Calculated properties

(11-20) MnAsO3 surface (space group R3m), 10.9 Å slab by PET-OMat-S (machine-learned potential) => surface energy γ 0.5 J m⁻²
(11-20) Be3MgO4 surface (space group P3m1), 4.3 Å slab by SevenNet-l3i5 (machine-learned potential) => surface energy γ 0.8 J m⁻²
(11-20) GaInSb2 surface (space group P3m1), 4.5 Å slab by RPBE (remark: doubtful: it includes the strain energy of another functional's geometry) => surface energy γ 0.2 J m⁻²
MoNi (space group P4/nmm), (001) surface, 10.9 Å film by PBEsol (remark: doubtful: it includes the strain energy of another functional's geometry) => surface energy γ 3.9 J m⁻²
IrPdSi2 (space group Pmn21), (100) surface, 3.5 Å film by SevenNet-0 (machine-learned potential) => surface energy γ 1.2 J m⁻²
Mo3InTe3 (space group P63/m), (0001) surface, 9.1 Å film by PET-OMAD-S (machine-learned potential) => surface energy γ 0.9 J m⁻²
MoTi (space group Pm-3m), (110) surface, 8.8 Å film by WC (remark: doubtful: it includes the strain energy of another functional's geometry) => surface energy γ 2.4 J m⁻²
(010) orthorhombic AIS surface, 16.3 Å slab by WC (remark: doubtful: it includes the strain energy of another functional's geometry) => surface energy γ 0.4 J m⁻²
(100) ZnMg5O6 surface (space group C2/m), 19.0 Å slab by LDA+U (remark: doubtful: it includes the strain energy of another functional's geometry) => surface energy γ 1.2 J m⁻²
wurtzite AlN (space group P63mc), (10-10) surface, 8.1 Å film by PET-OMat-S (machine-learned potential) => surface energy γ 2.1 J m⁻²
Al2PAs (space group R3m), (11-20) surface, 6.0 Å film by PBEsol (remark: doubtful: it includes the strain energy of another functional's geometry) => surface energy γ 0.9 J m⁻²
(111) Rb2SbCl6 surface (space group Fm-3m), 5.8 Å slab by PET-OMAD-S (machine-learned potential) => surface energy γ 0.1 J m⁻²
(110) fcc elemental silver surface, 8.6 Å slab by EAM (force field) => surface energy γ 0.8 J m⁻² [experiment: Ag (Fm-3m): mean surface energy 1.14 J/m² (crystal-vapor)]
(110) CrTi2N3 surface (space group I4/mmm), 6.3 Å slab by PBE => surface energy γ 1.1 J m⁻²
(010) RuWO4 surface (space group Cmmm), 6.8 Å slab by PBEsol => surface energy γ 1.2 J m⁻²
(001) CsSbO2 surface (space group C2/c), 9.4 Å slab by LDA (remark: doubtful: it includes the strain energy of another functional's geometry) => surface energy γ 0.4 J m⁻²